Calculations on a self-supporting film (orientation (110), thickness 2.27 nm) of tetragonal tungsten disilicide in I4/mmm (conduction along [1-10] at 300 K, 10 atomic planes thick) with r2SCAN meta-GGA (remark: not checked against measurements) yield a ballistic conductance per width G/W at -0.2 eV relative to the Fermi level of 7.94 G₀/nm, a ballistic conductance per width G/W at -0.1 eV relative to the Fermi level of 6.12 G₀/nm, a ballistic conductance per width G/W at +0.1 eV relative to the Fermi level of 9.71 G₀/nm and a ballistic conductance per width G/W at +0.2 eV relative to the Fermi level of 9.94 G₀/nm. Calculations on the reaction Ta-N + HF → Ta-F + H-N of one molecule with one Ta-N bond in glassy Ta3N5 (single reaction site picked for a low TS: breaking bond 2.08 Å, first shell of attacked Ta 6 N, first shell of leaving N 3 Ta, angles to the bond at leaving atom 90° and 100°) with r2SCAN+rVV10 (remark: this method missed its lab check on reaction energies; a learned potential made the glass; the search is unsure in glasses with a metal; the molecule falls apart with no barrier; the attacked bond doesn't fully break) yield a ΔEr with respect to the isolated gas molecule and the empty glass host (exothermic if < 0) of -1.34 eV. Calculations on the bond scission of adsorbed SiHCl2 that gives SiCl2* and H* on ruthenium (0001) with optB88-vdW//rev-vdW-DF2 (remark: not checked against measurements) yield a ΔE of reaction with adsorbates at infinite separation of -0.14 eV. Calculations on gaseous GeCl2Br2 (name: dibromodichlorogermane) with PBE0-D3(BJ)//ωB97X-D3(BJ) (remark: not checked against measurements) yield an IE_ad of 10.33 eV, a vertical electron affinity (VEA) of 1.13 eV, an EA_ad of 2.24 eV and a vertical detachment energy (VDE) of the anion of 3.51 eV. With optB88-vdW//rev-vdW-DF2, we obtain for high-temperature V3O5 in C2/c (remark: not checked against measurements; open d shells are described poorly without a U) a harmonic-phonon reaction enthalpy for formation from solid V and O2 gas (298 K, 1 bar) of -2.574 eV atom⁻¹. With r2SCAN+rVV10, we obtain for the reaction [C2H3O2]* + HfCl4 → Cl* + [C2H3O2]HfCl3 at a full inhibitor layer of acetic acid (bound by AcOH + OH* → C2H3O2* + H2O; 3.4 per nm²), less one molecule per cell, on amorphous WO3 with 4.1 OH per nm² (a model of tungsten's native oxide) (1.46 nm² cell) (remark: not checked against measurements; a structure isn't fully relaxed; from a constrained structure, not a true saddle; one patch of a glass that a learned potential made) an activation energy from the adsorbed state of 1.23 eV. Calculations on splitting of Mo(PF3)4* into co-products Mo(PF3)3* and PF3* on the (110) face of molybdenum with rev-vdW-DF2 (remark: an earlier saddle may be higher) yield a length of the breaking Mo-F bond in the transition state of 2.69 Å, a TS imaginary mode frequency with a frozen slab (absolute value) of 44 1/cm, a q_Bader(ads) at the TS of -1.06 e and a ZPE correction to Ea,fwd of 0.00 eV. With optB88-vdW//rev-vdW-DF2, we obtain for an adlayer of NH2 on Si-terminated Mo5Si3(110) (1.01 nm² cell) (remark: not checked against measurements) a mean energy of formation per adsorbate from NH3(g) and H2(g) at 1.0 per nm² of -1.27 eV, a mean energy of formation per adsorbate from NH3(g) and H2(g) at 4.0 per nm² of -1.03 eV, a mean energy of formation per adsorbate from NH3(g) and H2(g) at 6.0 per nm² of -0.86 eV, a mean energy of formation per adsorbate from NH3(g) and H2(g) at 8.0 per nm² of -0.67 eV and a mean energy of formation per adsorbate from NH3(g) and H2(g) at 14.9 per nm² of -0.06 eV. Calculations on the gas-phase dissociation SiHBrI → SiBrI + H with PBE0-D3(BJ)//ωB97X-D3(BJ) (remark: not checked against measurements) yield a BDE(0 K) of 2.12 eV. Calculations on a B interstitial defect (B_i) in zinc-blende indium antimonide with DD-RSH-CAM (remark: a lower state may be missing; this method missed its lab check) yield a highest stable defect charge state of 1 e and a lowest stable charge state of 0.00 e. With r2SCAN meta-GGA, we obtain for polar Pca2₁ orthorhombic HfO2 ((101) film, +1% biaxial strain, homogeneous switching via Pbcm with O crossing the cation planes) (remark: the same calculation in r2SCAN+rVV10 missed its lab check; real films switch at far lower fields) an intrinsic coercive field from the maximum slope of the switching path, forward of 19.4 MV/cm and an intrinsic Ec from the steepest slope of the path (backward) of 19.4 MV/cm. Calculations on TiO2:Te (rutile, 2 Te_Ti in 8 f.u.) (single SQS, zero stress, space group Cm) with r2SCAN+rVV10 (remark: not checked against measurements) yield an average length of the bonds to titanium of 1.957 Å, a length of the shortest bond to any titanium atom of 1.782 Å, an effective coordination number (ECoN) of Ti of 5.6, a greatest distance of any Ti atom from its ideal site of 0.24 Å, an average length of the bonds to tellurium of 2.037 Å and a length of the shortest bond to any tellurium atom of 1.908 Å.